With r2SCAN+rVV10, we obtain for the SiH₂ adsorption complex on clean W(110) (coverage 0.88 per nm², reacted: split into Si (on W) and 2 × H (on W), 2 Si-H bonds opened) (remark: this method missed its lab check; other products may be lower) a reactive adsorption energy from the gas (negative if exothermic) of -5.69 eV.